Simulation summary

crystal & space group & system & functional & volume [Å³/atom] \\
\hline
tetragonal NiLaAs & #109 & - & rev-vdW-DF2 & 20.4 \\
Li2ZnSiTe4 & I-42m & - & PET-OMAD-S (machine-learned potential) & 28.2 \\
rhombohedral Al3Ga2P3As2 & #160 & -1% biaxial strain in the (0001) plane & r2SCAN+rVV10 & 20.9 \\
orthorhombic Ir2VTaO8 & #71 & -0.5% biaxial strain in the (001) plane & HISS & 10.5 \\
ZnInAlSeTe3 & P1 & - & r2SCAN+SOC & 30.9 \\
monoclinic InNaCs2I4 & #10 & - & DFT-PBEsol & 45.3 \\
orthorhombic AuPd2V & #69 & - & DFT-HSE06 & 15.5 \\
trigonal NiIr2 & #164 & +1% uniaxial strain along [11-20] & DFT-PBEsol & 13.1 \\
cubic Au5La & #216 & - & r2SCAN+rVV10 & 20.2 \\
hexagonal Nb4B2SnTe & #187 & - & DFT (LDA) & 15.9 \\
triclinic CdZn3Be2SeS3Te2 & #1 & - & DFT-PBEsol & 21.3 \\
trigonal Cu2Cd2Ca3As4 & #164 & -1.5% biaxial strain in the (11-20) plane & HISS & 21.4 \\